| formula | space group | case | functional | remark | substitution energy [eV] |
|---|---|---|---|---|---|
| RuB2 | Pmmn | Fe substituting for Ru, 1 in 8 | PET-OMat-S (machine-learned potential) | - | 0.17 |
| Al₄PAs₃ | Pmm2, No. 25 | lead dopant on an aluminum site (next to 4 As), on 1 of 16 sublattice sites | SevenNet-l3i5 (machine-learned potential) | - | 1.63 |
| Sn₂GeSi | P3m1, No. 156 | boron dopant on a silicon site (next to 1 Ge and 3 Sn), on 1 of 8 sublattice sites | PET-MAD-S 1.6 (machine-learned potential) | - | 0.90 |
| thortveitite-type magnesium pyroarsenate | - | bismuth dopant on an arsenic site, on 1 of 6 sublattice sites | MACE-MPA-0 (machine-learned potential) | - | 2.74 |
| Zr₂N | P4₂/mnm, No. 136 | tin dopant on a zirconium site, on 1 of 16 sublattice sites | r²SCAN | - | 3.01 |
| LaYO3 | P-3m1 | N substituting for O (next to 4 Y), 1 in 18 | LDA | - | 5.93 |
| MgZnO₂ | R-3m, No. 166 | nitrogen dopant on an oxygen site, -1.5% biaxial strain in the (0001) plane (cubic {111}), 1 in 26 substituted | SevenNet-0+D3(BJ) (machine-learned potential) | - | 3.72 |
| ZrSSe | P-6m2, No. 187 | antimony dopant on a selenium site, on 1 of 8 sublattice sites | PBE+D3(BJ) | - | 1.90 |
| Mg₂CdZn₃O₆ | P3m1, No. 156 | fluorine dopant on an oxygen site (site 5 of 6), on 1 of 18 sublattice sites | LDA | doubtful: it includes the strain energy of another functional's geometry | -0.86 |
| Al₂PAs | Cm, No. 8 | zinc dopant on an aluminum site (next to 1 As and 3 P), -3.6% biaxial strain in the (11-20) plane (cubic {110}), 1 in 18 substituted | PET-OMat-S (machine-learned potential) | - | 0.91 |
| Cd₃Hg₃Se₂Te₄ | P1, No. 1 | gold dopant on a mercury site (site 1 of 3), on 1 of 6 sublattice sites | PBEsol | - | 0.61 |
| TaNbCN | P3m1, No. 156 | oxygen dopant on a carbon site (next to 6 Ta), on 1 of 8 sublattice sites | MACE-MPA-0 (machine-learned potential) | - | -1.87 |